PbSiCS (space group R3m, #160), freestanding sheet, 1 monolayer
functional: PBEsol+D3
cleavage energy: 0.28 J/m2